{"formula": "WMo₃S₈", "sg": "#187", "xc": "r²SCAN+rVV10", "elastic constant C13 [GPa]": 10.24, "elastic constant C33 [GPa]": 48.59, "elastic constant C44 [GPa]": 15.67, "Poisson's ratio (Hill average)": 0.218}
{"formula": "GeBi₂Te₄", "sg": "#166", "xc": "rVV10", "elastic constant C13 [GPa]": 23.92, "elastic constant C33 [GPa]": 45.43, "elastic constant C44 [GPa]": 26.98}
{"formula": "HfZrGeO₆", "sg": "#156", "xc": "DFT-PBE", "elastic constant C13 [GPa]": 199.8, "elastic constant C33 [GPa]": 264.5, "elastic constant C44 [GPa]": 173.2, "Poisson's ratio (Hill average)": 0.353, "longitudinal speed of sound in a polycrystal [km/s]": 6.472, "transverse speed of sound in a polycrystal [km/s]": 3.087}
{"formula": "Y₂ScAlO₆", "sg": "#187", "xc": "DFT-PBEsol", "elastic constant C13 [GPa]": 127.1, "elastic constant C33 [GPa]": 252.2, "elastic constant C44 [GPa]": 100.5}
{"formula": "HfSiC₂", "sg": "#186", "xc": "DFT-PBE", "elastic constant C13 [GPa]": 115.0, "elastic constant C33 [GPa]": 266.3, "elastic constant C44 [GPa]": 32.45}
{"formula": "Hg3SeTe2", "sg": "P3m1", "case": "on the lattice of Cd3SeTe2", "xc": "DFT-PBE", "remark": "doubtful", "elastic constant C13 [GPa]": 27.44, "elastic constant C33 [GPa]": 66.79, "elastic constant C44 [GPa]": 11.09}
{"formula": "YAlN₂", "sg": "#166", "xc": "DFT-PBE", "elastic constant C13 [GPa]": 86.63, "elastic constant C33 [GPa]": 403.6, "elastic constant C44 [GPa]": 97.97}
{"formula": "Janus SnSSe", "sg": "P3m1", "xc": "optB88-vdW", "elastic constant C13 [GPa]": 17.72, "elastic constant C33 [GPa]": 30.36, "elastic constant C44 [GPa]": 10.15, "Poisson's ratio (Hill average)": 0.264}